Computed values

compound, symmetry, system, functional, calculated electronic band gap [eV]
Te2PtS6, "C2/m, #12", +0.75% [010] uniaxial strain, r²SCAN+D3(BJ), 0.69